Computed values

Ge2Si3 in P-1, #2; DFT-r2SCAN; a-axis length 3.908 angstrom; b-axis lattice constant 5.523 angstrom; lattice parameter c 10.34 angstrom